First-principles data

TM predicts that La1 Mg2 Zn2 [I4/mmm] (-3% biaxial strain in the (110) plane) has a volume of 21.4 Å³ per atom.